Computed values

crystal, space group, case, method, remark, result
CaAsO2Cl, "P21/m, monoclinic", -, r2SCAN, -, formation energy -2.18 eV per atom
Hf2CdN, P63/mmc, -, r2SCAN, -, formation energy -1.02 eV per atom
K2Sn2Ge2O7, "P-3m1, trigonal", -, "r²SCAN with independent particles and HSE06's gap, where absorption reaches 1 per μm", "by direct transitions alone, 0.75 eV above the indirect gap", photon energy at which absorption reaches 1 per μm 4.06 eV
Y2Pd6B, "P4/mmm, tetragonal", compare: structure, LDA against the same structure, -, energy in LDA above the lower structure in its try's report 52 meV per atom
KNa2NiSn3, "Cmcm, orthorhombic", -, r²SCAN+rVV10, -, "spin polarisation of the current, negative for the minority spin 0.0 %; root-mean-square Fermi velocity 4.95 10⁵ m/s; lowest plasma frequency of any direction 0.62 eV; resistivity times mean free path 45.2 10⁻¹⁶ Ω m²; resistivity times mean free path, along the best axis 16.0 10⁻¹⁶ Ω m²; resistivity times mean free path, along the worst axis 652.9 10⁻¹⁶ Ω m²"
NaPb2SbS4, "Fmm2, orthorhombic", -, r²SCAN+rVV10, -, density 5.65 g/cm³; energy above competing phases 14 meV/atom; cohesive energy 3.53 eV/atom
CuPSe, "C2221, orthorhombic", -, r2SCAN, -, formation energy -0.15 eV per atom
lithium peroxide (Li2O2), "P-62m, hexagonal", -, r2SCAN, -, mean electron effective mass 0.80 electron masses